Calculated properties

According to r²SCAN, Ca6GaAl2 [Immm] (remark: metallic, and in good metals electrons carry most of the heat) has a B/G of 1.63, a speed of longitudinal sound waves of 4.85 km s⁻¹, a transverse elastic wave velocity vt of 2.82 km s⁻¹, a mean acoustic wave velocity of 3.12 km s⁻¹, a Debye temperature of 295 K and a minimum phonon thermal conductivity of 0.59 W m-1 K-1.

At the r²SCAN level, AlTaRh2 [I4/mmm, No. 139] shows a cell volume per atom of 14.7 Å³/atom.

According to r2SCAN+U, V3OF5 [C2/m] has a DOS effective mass md* of the conduction band of 6.5 m_e, a Nc at 300 K of 4.2e+20 per cm³, a gap to the next-higher conduction band in the same spin channel of 0.94 eV, a hole density-of-states effective mass of 24 m_e, a Nv at 300 K of 3e+21 per cm³ and a spacing between the uppermost valence band and the next one of like spin of 0.09 eV.

According to r²SCAN, Au2AgCa8 [Cm, No. 8] has an orbital-resolved DOS at EF for Ca 3d (eV⁻¹ per Ca atom) of 0.63, an orbital-resolved DOS at EF for Ag 4d (eV⁻¹ per Ag atom) of 0.024 and an orbital-resolved DOS at EF for Au 5d (eV⁻¹ per Au atom) of 0.039.

According to HSE, V2OF7 [Cm, No. 8] has a computed energy band gap of 3.48 eV.

At the r2SCAN+rVV10 level, Fr2CoS2 [Ibam] shows a cell volume per atom of 32.2 Å³/atom.

At the r²SCAN level, Mg3Cr2Al18 [Fd-3m] shows an elastic constant C11 of 157 GPa, an elastic constant C12 of 53.5 GPa and an elastic constant C44 of 64.6 GPa.

According to r2SCAN+rVV10, AgCs2I [Cmcm, No. 63] has a shortest Ag–Ag bond length of 2.88 Å, a Cs–Ag nearest-neighbor distance of 3.61 Å and a Cs–I nearest-neighbor distance of 3.74 Å.

At the r2SCAN+rVV10 level, C14H8BrFe2NO6S2 [P-1, No. 2] shows an absolute value of eQV_zz/h at the bromine nucleus of 549 MHz and a Br NQR frequency ν_NQR (highest line) of 275 MHz.

At the r²SCAN level, VNa2RbO4 [I-42m, No. 121] shows a Vzz(Rb) of -1.34 ×10²¹ V/m², a η of the EFG at Rb of 0.00, an absolute value of eQV_zz/h at the rubidium nucleus of 4.32 MHz, a Rb NQR frequency ν_NQR (highest line) of 2.16 MHz, a Vzz(Na) of 1.87 ×10²¹ V/m² and a η of the EFG at Na of 0.00.

According to r²SCAN, PtSbAs [P213, No. 198] has a conduction-band effective mass of 0.14 m_e.

According to r2SCAN+U, Ni3Sn2VP6O24 [R3, No. 146] has a μ_V of 0.82 μB.

At the HSE level, NaK2BAs2 [C2/m, No. 12] shows a computed smallest direct band-gap energy Eg,dir of 2.24 eV and a bandgap calculated with spin–orbit coupling (SOC) of 2.12 eV.

At the r2SCAN+rVV10 level, C10H18 [P21/c, No. 14] shows an effective mass of holes in the a direction of 1.8 m_e and a hole effective mass along b of 3.4 m_e.

According to r²SCAN, Ni7Sc [Fm-3m, No. 225] has a d ln μ/d ln V of the magnetic moment μ of 1.69 and a hydrostatic bulk modulus of 180 GPa.

According to r²SCAN, Ru19Ho5P12 [P-62m, No. 189] has a number of electrons in occupied 5d states per Ho atom of 2.1, a centre of gravity of the occupied Ho 5d states with respect to the Fermi energy of -2.90 eV, a number of electrons in occupied 4d states per Ru atom of 7.4, a centre of gravity of the occupied Ru 4d states with respect to the Fermi energy of -2.66 eV, a number of electrons in occupied 3p states per P atom of 3.3 and a centre of gravity of the occupied P 3p states with respect to the Fermi energy of -5.14 eV.

At the r2SCAN+U level, Sr3CaMn2FeO10 [I4mm] shows a G-modulus of 93.6 GPa, a Young modulus of 233 GPa, a transverse contraction ratio of 0.25, a mass per unit volume of 5.24 g/cm³, a hydrostatic bulk modulus of 153 GPa and a universal anisotropy factor AU of 0.05.

According to r²SCAN, RbScSe2O7 [R-3m, No. 166] has a conduction-band effective mass of 2.00 m_e.

According to r2SCAN+U, FeVP4O14 [P1, No. 1] has a DOS effective mass md* of the conduction band of 8.7 m_e, a Nc at 300 K of 6.5e+20 per cm³, a gap to the next-higher conduction band in the same spin channel of 0.09 eV, an effective hole mass of 4.7 m_e, a hole density-of-states effective mass of 6.5 m_e and a Nv at 300 K of 4.1e+20 per cm³.

At the r²SCAN level, ZnAg [Cm, No. 8] shows a reflectivity for light of wavelength 450 nm of 69 %, a reflectivity for light of wavelength 550 nm of 71 %, a reflectivity for light of wavelength 633 nm of 74 % and a reflectivity for light of wavelength 650 nm of 76 %.

According to r2SCAN+U shifted to the HSE06 gap, FeInO3 [Pnma] has a RI (long-wavelength limit) of 2.24, an electronic dielectric constant of 5.04, a refractive index at 589 nm of 2.35, a Δn(λ → ∞) of 0.048, a birefringence Δn at 589 nm of 0.049 and a V-number of 15.

At the r²SCAN level, InTa4C2As [P-6m2, No. 187] shows a total DOS at the Fermi energy calculated with SOC of 0.39 per eV per atom.

According to r²SCAN, Sc4CuAg3 [P4/mmm] has an elastic constant C11 of 123 GPa, an elastic constant C12 of 71.8 GPa, an elastic constant C13 of 75.5 GPa, an elastic constant C33 of 122 GPa, an elastic constant C44 of 49.4 GPa and an elastic constant C66 of 44.6 GPa.

According to r²SCAN, Ti2GaAl3 [Cmmm] has an elastic constant C11 of 216 GPa, an elastic constant C12 of 66.7 GPa, an elastic constant C13 of 72.8 GPa, an elastic constant C22 of 231 GPa, an elastic constant C23 of 66.0 GPa and an elastic constant C33 of 197 GPa.

At the r²SCAN level, GaAgTi4C2 [P63/mmc, No. 194] shows a Vzz(C) of 0.22 ×10²¹ V/m² and a η of the EFG at C of 0.00.

According to r²SCAN, Ga3AgMg4 [Pmma, No. 51] has an absorption cross section per unit volume of a small sphere in water from 400 to 700 nm of 11 μm²/μm³ and an absorption cross section per unit volume of a small sphere in water from 700 to 1350 nm of 1.3 μm²/μm³.

According to r²SCAN, RuFe3Y2 [P63/mmc, No. 194] has a μ_Y of -0.40 μB, a μ_Fe of 2.78 μB and a μ_Ru of 0.63 μB.

At the r2SCAN+rVV10 level, FeCoCs2Se4 [Fddd, No. 70] shows an absolute value of eQV_zz/h at the cobalt nucleus of 125 MHz, a Co NQR frequency ν_NQR (highest line) of 25.0 MHz, a Vzz(Fe) of -1.48 ×10²¹ V/m², a η of the EFG at Fe of 0.14, a Vzz(Se) of -9.79 ×10²¹ V/m² and a η of the EFG at Se of 0.53.

According to r²SCAN, InZn3Ca3 [C2/m, No. 12] has a mean Bader charge on calcium atoms of 1.33 e, a mean Bader charge on zinc atoms of -1.08 e and a mean Bader charge on indium atoms of -0.74 e.

According to r²SCAN, MnLiIO6 [P312, No. 149] has a Vzz(O) of 12.2 ×10²¹ V/m², a η of the EFG at O of 0.85, an absolute value of eQV_zz/h at the oxygen nucleus of 7.53 MHz and an O NQR frequency ν_NQR (highest line) of 2.04 MHz.

At the r²SCAN level, SnCaGe2O6 [C2/c, No. 15] shows a mean Bader charge on calcium atoms of 1.64 e, a mean Bader charge on tin atoms of 1.46 e, a mean Bader charge on germanium atoms of 2.45 e and a mean Bader charge on oxygen atoms of -1.34 e.

According to r²SCAN, ZrCu2Ca2S5 [C2/m, No. 12] has an elastic constant C46 of 7.5 GPa.